Calculated properties

At the HSE06 hybrid DFT level, tetragonal KSrAs [P4/nmm] shows a mass per unit volume of 2.911 g/cm3, an average distance from each atom to its closest neighbor of 3.156 angstrom, a lattice constant a of 5.441 angstrom, a c lattice constant of 7.771 angstrom and a mean As-site bond distance (CN = 5) of 3.138 angstrom. According to r2SCAN meta-GGA, rhombohedral TlLi$_2$BiCl$_6$ [R-3] has a mass per unit volume of 3.662 g/cm3, an average distance from each atom to its closest neighbor of 2.632 angstrom, a lattice constant a of 6.611 angstrom and a mean Li-site bond distance (CN = 3) of 2.548 angstrom. According to DFT (PBEsol), monoclinic Sr$_3$CuMoO$_6$ [C2/c] has a mass per unit volume of 5.557 g/cm3, an average distance from each atom to its closest neighbor of 2.087 angstrom, a lattice constant a of 9.609 angstrom, a unit-cell parameter b of 9.847 angstrom, a c lattice constant of 6.552 angstrom and an angle β between the conventional lattice vectors a and c of 92.11 °. At the r2SCAN meta-GGA level, Ga6AlN3Sb4 [R3m] shows a mass per unit volume of 5.538 g/cm3, an average distance from each atom to its closest neighbor of 2.227 angstrom, a lattice constant a of 3.861 angstrom, a c lattice constant of 67.89 angstrom and a mean Sb-site bond distance (CN = 4) of 2.572 angstrom. At the r2SCAN meta-GGA level, rhombohedral BiScTe$_3$ [R3m] shows a mass per unit volume of 6.383 g/cm3, an average distance from each atom to its closest neighbor of 2.982 angstrom, a lattice constant a of 4.275 angstrom, a c lattice constant of 31.39 angstrom and a mean Sc-site bond distance (CN = 6) of 3.019 angstrom. At the HSE06 hybrid DFT level, monoclinic Au$_2$Al$_2$S$_3$Te [C2] shows a mass per unit volume of 5.938 g/cm3, an average distance from each atom to its closest neighbor of 2.346 angstrom, a unit-cell parameter b of 5.748 angstrom, a c lattice constant of 6.036 angstrom and an angle β between the conventional lattice vectors a and c of 116.8 °. At the r2SCAN meta-GGA level, Ag10Au2In3Bi [Pmmm] shows a mass per unit volume of 11.10 g/cm3, an average distance from each atom to its closest neighbor of 2.936 angstrom, a lattice constant a of 5.923 angstrom, a unit-cell parameter b of 5.963 angstrom, a c lattice constant of 8.578 angstrom and a mean Ag-site bond distance (CN = 12) of 2.992 angstrom. According to r2SCAN meta-GGA, orthorhombic Ag$_2$CaSiS$_4$ [Pmn2$_1$] has a mass per unit volume of 3.695 g/cm3, an average distance from each atom to its closest neighbor of 2.301 angstrom, a lattice constant a of 8.521 angstrom, a unit-cell parameter b of 6.732 angstrom, a c lattice constant of 6.458 angstrom and a mean Ca-site bond distance (CN = 4) of 2.771 angstrom. According to r2SCAN meta-GGA, Sr2PtO2F2 [I4/mmm] has a mass per unit volume of 6.894 g/cm3, an average distance from each atom to its closest neighbor of 2.293 angstrom, a lattice constant a of 4.068 angstrom, a c lattice constant of 12.82 angstrom and a mean Sr-site bond distance (CN = 8) of 2.593 angstrom. At the HSE06 hybrid DFT level, monoclinic Sr$_2$GeS$_3$ [C2/c] shows a mass per unit volume of 3.704 g/cm3, an average distance from each atom to its closest neighbor of 2.741 angstrom, a lattice constant a of 13.11 angstrom, a unit-cell parameter b of 5.964 angstrom, a c lattice constant of 8.318 angstrom and an angle β between the conventional lattice vectors a and c of 108.5 °. According to r2SCAN+rVV10, trigonal Ti$_3$NbSe$_3$Te$_5$ [P3m1] has a mass per unit volume of 5.916 g/cm3, an average distance from each atom to its closest neighbor of 2.684 angstrom, a lattice constant a of 3.644 angstrom, a c lattice constant of 27.12 angstrom and a mean Nb-site bond distance (CN = 6) of 2.717 angstrom. According to r2SCAN meta-GGA, orthorhombic Pt$_2$Ni$_2$AgRu$_3$ [Pmm2] has a mass per unit volume of 13.96 g/cm3 and an average distance from each atom to its closest neighbor of 2.566 angstrom.